Computed values

[RPA@PBEsol] intermetallic VCoNi₂ [P4/mmm, no. 123] (remark: doubtful: it includes the strain energy of another functional's geometry): mixing enthalpy with respect to Pm3̄m VCo₃ and Pm3̄m VNi₃ = -16.92 meV per atom